Simulation summary

transition-state theory on optB88-vdW//r²SCAN+rVV10 predicts that the reaction [C4H9S]* + Ru(tmm)(CO)3 → [C4H9S]Ru(tmm)(CO)2* + CO (Ru(tmm)(CO)3 = tricarbonyl(trimethylenemethane)ruthenium) at a full inhibitor layer of butanethiol (bound by BuSH + OH* → C4H9S* + H2O; 4.1 per nm²), less one molecule per cell, on amorphous MoO3 with 4.1 OH per nm² (a model of molybdenum's native oxide) (1.46 nm² cell, gas at 10 Pa) (remark: not checked against measurements; from a constrained structure, not a true saddle; one patch of a glass that a learned potential made; with estimated vibrations) has a log10 of the site-normalized net reaction rate in s⁻¹ at 150 °C, with competing channels neglected of -11.6, a log10 of the site-normalized net reaction rate in s⁻¹ at 250 °C, with competing channels neglected of -9.5 and a log10 of the site-normalized net reaction rate in s⁻¹ at 350 °C, with competing channels neglected of -8.0.